1. amorphous InGaZnO4 of low density (5.53 g/cm³), O atom (bonded to 2 Ga and 1 Zn; 3.41 Å from the defect) at an O vacancy holding one H (charge -1; as H on metal; the missing O was bonded to 1 In, 2 Ga and 1 Zn; nearest metals Ga at 1.8 Å, In at 2.5 Å, Ga at 2.5 Å, Zn at 2.7 Å and Zn at 2.9 Å): r2SCAN meta-GGA (remark: such values missed their lab check; a learned potential made the glass; it may ionize in a larger cell; metals trap two of the electrons, and in HSE06 such forms are almost never as stable as charge +1; includes a lasting rearrangement of the glass) quadrupole coupling C_Q of ¹⁷O 4.97 MHz, field-gradient asymmetry η 0.54
2. cyclo[CCH2CH2CHCHCH2CH2CH] adsorbate on IrSi(011) with Si termination (axes b < a < c): rev-vdW-DF2 shortest bond from adsorbate C to surface Ir 1.94 Å, shortest bond from adsorbate C to surface Si 1.89 Å, longest C-C bond length within the adsorbate 1.58 Å
3. dimerized Si(100) slab (2×1 reconstruction, one terminal H per dimer atom), band of the rock of CH3 bonded to Si (mixed with the antisymmetric Si-C stretch of CH3 bonded to Si; the 3rd highest in wavenumber of 3 such; 3 modes per cell) at the reacting site after the step Si-H* + SiMe3(NMe2) → Si-SiMe3* + HNMe2, cell covering 1.2 square nanometres: r2SCAN+rVV10 (remark: the product may have lower forms) share of the named motion in the band 67 %
4. CuAu-ordered Ga0.5Al0.5As in P-4m2, Ga-site Pt, alloy with ordered site occupancies: HSE06 hybrid DFT highest stable charge 1 e, lowest stable charge -2 e
5. clean (110)-oriented RuAl surface, O atom (bonded to C; one of 3 alike) of intact adsorbed dicobalt hexacarbonyl tert-butylacetylene, adsorbate coverage of 1.00 per nm²: r2SCAN+rVV10 (remark: at best metastable, as a reacted form is lower) bond length O-C 1.14 Å, height above the adsorbate-free surface's top heavy atom 3.2 Å
6. Y on the Al site at the 180° domain boundary on the (10-10) plane in wurtzite AlN, zigzag IDB* kept flat while moving past a defect of charge 0, one per 92 Å² of wall, crystal biaxially strained by -2% in the basal plane: PBEsol on r2SCAN+rVV10 geometries (remark: not checked against measurements) barrier for the wall to step through the defect (easier direction) 3.789 eV, barrier for the wall to step through the defect (harder direction) 3.835 eV, highest overall climb for the wall to pass the defect (easier direction) 3.890 eV, highest overall climb for the wall to pass the defect (harder direction) 3.928 eV, barrier for the same area of wall without the defect 3.561 eV
7. the gas-phase dissociation Nb(OH)4⁺ → Nb(OH)3 + OH⁺: ωB97M-V//ωB97X-D3(BJ) (remark: not checked against measurements; a ground state's spin is unsure) dissociation energy at 0 K 11.57 eV
8. Ga-Zn-O in the amorphous phase (Ga:Zn at. ratio 1:2), Zn atom (neighbours O at 1.91, 1.98, 2.00 and 2.04 Å; nearest metal Zn at 2.73 Å; 3.41 Å from the defect) at interstitial H (charge 0; as H on metal; nearest metals Zn at 1.7 Å, Ga at 1.9 Å, Ga at 2.7 Å, Zn at 2.9 Å and Ga at 2.9 Å): r2SCAN meta-GGA (remark: a learned potential made the glass; the structure isn't a minimum in HSE06; this form is never the stable one in HSE06) net s spin on the atom (in its PAW sphere) -0.001 electrons, net p spin on the atom (in its PAW sphere) -0.001 electrons, net d spin on the atom (in its PAW sphere) 0.004 electrons
9. otherwise clean GaAs(110) surface, reaction CH3* + H* → CH4(g) (recombinative desorption) at two bonded surface atoms (Ga-CH3 and As-H), cell cross-section 1.35 nm² parallel to the surface: ωB97M-V//r2SCAN+rVV10 (remark: not checked against measurements) reaction energy (to the separated products) -0.09 eV, reaction energy (to the adsorbed products, before desorption) -0.30 eV, desorption energy of the gaseous product 0.22 eV
10. the gas-phase reaction CF2CCHC(CF2)OH → CF2CCCCF2 + H2O: PBE0-D3(BJ) (remark: the same calculation in ωB97M-V missed its lab check on main-group barriers) activation enthalpy at 298 K (one step) 334.5 kJ/mol, activation entropy at 298 K and 1 bar (one step) 9 J/(mol K)
11. amorphous SiO2 with 4.1 OH per nm², reaction [C2H3O2]* + MoCl5 → Cl* + [C2H3O2]MoCl4 at a full inhibitor layer of acetic acid (bound by AcOH + OH* → C2H3O2* + H2O; 3.4 per nm²), 1.45 nm² cell: optB88-vdW//r2SCAN+rVV10 (remark: not checked against measurements; from a constrained structure, not a true saddle; one patch of a glass that a learned potential made; the slab has a lower form) transition-state energy (relative to the separated reactants) 0.45 eV, activation barrier (from the adsorbed state) 1.66 eV
12. an isolated pair of neutral Na and Pd atoms, lowest electronic state found, classical scattering by the repulsive part of the potential, by centre-of-mass energy: scalar-relativistic Hartree-Fock (remark: not checked against measurements) momentum-transfer cross section (at 100 eV) 3.44 Å², momentum-transfer cross section (at 300 eV) 2.02 Å², momentum-transfer cross section (at 1000 eV) 1.00 Å², momentum-transfer cross section (at 3000 eV) 0.474 Å²